Within r²SCAN+rVV10, C₁₁H₂₁O₂P [P-1] is found to have an electron density-of-states effective mass of 14 m_0, a conduction-band effective DOS at 300 K of 1.3e+21 cm^-3, an energy difference between the first and second conduction bands of 0.10 eV, a m_h* of 4.7 m_0, a valence-band density-of-states effective mass of 6.4 m_0 and a N_v at 300 K of 4.1e+20 cm^-3.
Within r²SCAN+U, CoGeAsO₆ [C2/c] is found to have a NN As–O separation of 1.82 angstrom, a NN Ge–O separation of 1.88 angstrom and a NN Co–O separation of 2.03 angstrom.